Calculated properties

Zr$_{5}$C$_{2}$N$_{3}$ (C2/m, no. 12)
functional: DFT-r2SCAN
mass density: 6.948 g/cm^3
mean NN distance: 2.299 Å
a: 10.38 Å
lattice constant b: 4.629 Å
c: 7.339 Å
β (conventional cell): 135.0 deg

InCuAg (P3m1, no. 156)
functional: DFT (LDA)
mass density: 9.897 g/cm^3
mean NN distance: 2.657 Å
a: 4.489 Å
c: 5.503 Å
mean Ag-site bond distance (CN = 14): 2.940 Å